| Compound | Symmetry | Functional | Result |
|---|---|---|---|
| trigonal VWS3Se | P3m1 | rVV10 | atomic volume 19 Å3/atom |
| trigonal Ti5Ru3Ga2 | P3m1 | DFT-r2SCAN | formation energy -0.2 eV atom⁻¹ |